r²SCAN gives Li2CeS3 [C2/m, monoclinic] an electron DOS effective mass of 29 m₀, an effective conduction band density of states (300 K) of 3.8e+21 cm^-3, an energy separation to the next conduction band of 0.00 eV, a mh of 2.2 m₀, a density-of-states mass md* for holes of 9.5 m₀ and a valence band effective density of states Nv at room temperature of 7.3e+20 cm^-3. r²SCAN+rVV10 gives HgAl2TeSe3 [P1, triclinic] an electron DOS effective mass of 0.21 m₀, an effective conduction band density of states (300 K) of 2.4e+18 cm^-3, an energy separation to the next conduction band of 1.40 eV, a mh of 0.99 m₀, a density-of-states mass md* for holes of 2.3 m₀ and a valence band effective density of states Nv at room temperature of 9e+19 cm^-3.